When KBO2 (R-3c, #167) is calculated with DFT (r2SCAN), the G-modulus is 15 GPa and the elastic modulus is 41 GPa.